HfCl₂F₂ (I4/mmm)
functional: r2SCAN+rVV10
remark: or more
electron effective mass in the heaviest direction: 50 m0

NaLiTiF6 (P312)
functional: r2SCAN+rVV10
remark: or more
electron effective mass in the heaviest direction: 50 m0